First-principles data

4H-SiC(000-1) with one H per top C atom, after an uptake of 1.0 HCl nm⁻², 0.98 nm² surface cell | r²SCAN+rVV10 (remark: a rebuilt layer, which a real surface needn't reach; from a provisional projection; on the hexagonally stacked one of this polytype's two terraces) | mean ICOHP of the intact back bonds to Si before the modification (surface C bonded to 1 H of the added atoms) -7.21 eV | mean ICOHP of the intact back bonds to Si after the modification (surface C bonded to 1 H of the added atoms) -7.36 eV